α-quartz SiO2, oxygen monovacancy, charge -1, spin 1/2, about C1 symmetry, nucleus: O with 2 Si at 1.61 to 1.63 Å, 4.23 Å from the atom with the most spin / PBEsol on HSE06 geometries (remark: a lower, rearranged state exists) / a_iso(¹⁷O): -7.72 MHz / ¹⁷O anisotropic HFCC A_aniso (A∥ = A_iso + 2A_aniso): -0.94 MHz / nuclear quadrupole coupling constant of ¹⁷O: -4.97 MHz / Voronoi spin population of the atom: 0.007 electrons